[BEEF-vdW] tetragonal AlO [I4/mmm]: calculated band-gap energy = 2.96 eV
[PBE0] tetragonal ordered In0.25Al0.75As [I-42m]: V/N = 24.1 Å³/atom
[HSE06] BeCdSn2P4 [I-4]: calculated band-gap energy = 1.58 eV
[r2SCAN+D3(BJ)] triclinic As4OS3 [P1], -3% biaxial strain parallel to (001): length of lattice vector a = 5.336 Å, lattice parameter b = 5.354 Å, c-axis length = 6.718 Å, mass per unit volume = 3.981 g/cm^3, mean nearest-neighbour (NN) spacing = 2.091 Å, minimum distance from S to its nearest neighbors = 2.227 Å